r2SCAN+rVV10 gives tetragonal ScBi₂ (No. 139) an interband ε2 (3 eV) of 11 and an interband ε2 (5 eV) of 7.5. r2SCAN+rVV10 gives PtCrTe4 (P2/m) a states at the Fermi level per eV per atom of its element (Pt 5d) of 0.12, a states at the Fermi level per eV per atom of its element (Cr 3d) of 0.17, a states at the Fermi level per eV per atom of its element (Te 5s) of 0.009 and a states at the Fermi level per eV per atom of its element (Te 5p) of 0.38.